Simulation summary

| compound | space group | case | theory | density of states within about 0.4 eV of the Fermi level [states/eV per atom] | spin polarisation near the Fermi level [%] | net spin moment of the cell [μB] | largest spin moment on one atom [μB] |
|---|---|---|---|---|---|---|---|
| Zr2MnPt9 | P4/mmm | neutral Pt vacancy (site 3 of 4), 24-atom cell | r2SCAN+rVV10 | 0.512 | 9.09 | 9.81 | 4.301 |